Computed values

According to PBEsol on HSE06 geometries, S on N's site next to a vacancy of N in wurtzite GaN (space group P63mc) (charge +1, spin 1/2, about C1 symmetry, nucleus: Ga with 3 N at 1.93 to 1.98 Å, 3.09 Å from the atom with the most spin) (remark: the isotropic part lacks core polarization) has an isotropic ⁶⁹Ga hyperfine coupling a of 728 MHz and an axial ⁶⁹Ga hyperfine coupling b (A∥ = a + 2b) of 31.9 MHz. At the PBEsol on HSE06 geometries level, Cu on Ga's site in zinc-blende GaP (space group F-43m) (charge 0, spin 1, about C3v symmetry, nucleus: Ga with 4 P at 2.34 to 2.37 Å, 3.9 Å from the atom with the most spin, mean of 3 alike) (remark: sensitive to the k-mesh; rough, as it's sensitive to the k-mesh; the isotropic part lacks core polarization) shows an isotropic ⁶⁹Ga hyperfine coupling a of -12.0 MHz and an axial ⁶⁹Ga hyperfine coupling b (A∥ = a + 2b) of -0.39 MHz. According to PBEsol on HSE06 geometries, the Ag_Ga defect in monoclinic gallium sesquioxide (charge 0, spin 1, on the Ga site with 6 O at a mean 2.00 Å, about Cs symmetry, nucleus: Ga with 6 O at 1.93 to 2.09 Å, 3.13 Å from the atom with the most spin, mean of 2 alike) (remark: the isotropic part lacks core polarization) has an isotropic ⁶⁹Ga hyperfine coupling a of -14.9 MHz and an axial ⁶⁹Ga hyperfine coupling b (A∥ = a + 2b) of 0.12 MHz. At the PBEsol on HSE06 geometries level, the (Ga_Zr–Si_Zr) defect complex in baddeleyite (zirconium(IV) oxide) (charge 0, spin 1/2, about C1 symmetry, nucleus: Ga with 6 O at 1.92 to 2.10 Å, part of the defect, 4.93 Å from the atom with the most spin) (remark: a lower, rearranged state exists; the isotropic part lacks core polarization) shows an isotropic ⁶⁹Ga hyperfine coupling a of 1.45 MHz and an axial ⁶⁹Ga hyperfine coupling b (A∥ = a + 2b) of 0.26 MHz. At the PBEsol on HSE06 geometries level, the (N_As–Sn_Ga) defect complex in ZB gallium monoarsenide (charge 0, spin 1/2, about C3v symmetry, nucleus: Ga with 4 As at 2.45 to 2.46 Å, 6.47 Å from the atom with the most spin, mean of 3 alike) (remark: a mean over unlike nuclei or directions; the isotropic part lacks core polarization) shows an isotropic ⁶⁹Ga hyperfine coupling a of 78.1 MHz and an axial ⁶⁹Ga hyperfine coupling b (A∥ = a + 2b) of 3.57 MHz. At the PBEsol on HSE06 geometries level, a vanadium dopant on a gallium site in indium gallium zinc oxide (space group P2/m) (Ga and Zn ordered in rows, charge 0, spin 1, about Cs symmetry, nucleus: Ga with 5 O at 1.87 to 2.17 Å, 3.32 Å from the atom with the most spin, mean of 2 alike) (remark: the isotropic part lacks core polarization) shows an isotropic ⁶⁹Ga hyperfine coupling a of 26.3 MHz and an axial ⁶⁹Ga hyperfine coupling b (A∥ = a + 2b) of 0.55 MHz. According to DD-PBE0 on HSE06 geometries, the (Ga_Al–Zn_Al) defect complex in alpha-aluminum(III) oxide (space group R3̄c) (charge +1, spin 1, about C1 symmetry, nucleus: Ga with 6 O at 1.88 to 2.08 Å, part of the defect, 4.92 Å from the atom with the most spin) (remark: HSE06, which gave the structure, may spread the hole too far; the isotropic part lacks core polarization) has an isotropic ⁶⁹Ga hyperfine coupling a of -15.1 MHz and an axial ⁶⁹Ga hyperfine coupling b (A∥ = a + 2b) of 0.55 MHz. According to r2SCAN on HSE06 geometries, the (Ga_Sn–Ta_Sn) defect complex in rutile tin(IV) oxide (space group P4₂/mnm) (charge +1, spin 1/2, about Cs symmetry, nucleus: Ga with 5 O at 1.94 to 2.16 Å, part of the defect, 2.16 Å from the atom with the most spin) (remark: the isotropic part lacks core polarization; in a test radical the isotropic part was over 25% off the all-electron value) has an isotropic ⁶⁹Ga hyperfine coupling a of -40.4 MHz and an axial ⁶⁹Ga hyperfine coupling b (A∥ = a + 2b) of 0.85 MHz. According to r2SCAN on HSE06 geometries, the (Ga_Si–Fᵢ) defect complex in 4H-carborundum (4H polytype, charge -1, spin 1/2, on the hexagonal site of Si, about C1 symmetry, nucleus: Ga with 3 C at 1.93 to 2.00 Å and 1 F at 1.95 Å, part of the defect, 2.51 Å from the atom with the most spin) (remark: this charge is never the stable one; the isotropic part lacks core polarization; in a test radical the isotropic part was over 25% off the all-electron value) has an isotropic ⁶⁹Ga hyperfine coupling a of -78.3 MHz and an axial ⁶⁹Ga hyperfine coupling b (A∥ = a + 2b) of 16.5 MHz. At the PBEsol on HSE06 geometries level, the (Ga_Si–Liᵢ) defect complex in low quartz (silicon(IV) oxide) (charge +1, spin 1/2, about C1 symmetry, nucleus: Ga with 4 O at 1.74 to 1.93 Å and 1 Li at 2.63 Å, part of the defect, 1.93 Å from the atom with the most spin) (remark: HSE06, which gave the structure, may spread the hole too far; the isotropic part lacks core polarization) shows an isotropic ⁶⁹Ga hyperfine coupling a of -56.6 MHz and an axial ⁶⁹Ga hyperfine coupling b (A∥ = a + 2b) of -1.02 MHz.